the reaction NH3* → NH2* + H* on Mo(110) precovered with 1.1 PhEt per nm², 1.75 nm² cell, PhEt: ethylbenzene / rev-vdW-DF2 (remark: this method missed its lab check on clean surfaces' barriers; the clean surface's cell may differ in width) / ΔETS relative to the clean surface (gas-phase reference for both): 0.10 eV
reaction Ru(C6H6)(chd)* → Ru(cyclo[CCHCHCHCHCH])(chd)* + H* on Ru(0001) precovered with 7.5 NH per nm², 1.59 nm² cell, chd: 1,3-cyclohexadiene / r2SCAN+rVV10//rev-vdW-DF2 (remark: the same calculation in rev-vdW-DF2 missed its lab check on clean surfaces' barriers; it binds differently on the clean surface) / ΔETS relative to the clean surface (gas-phase reference for both): 1.23 eV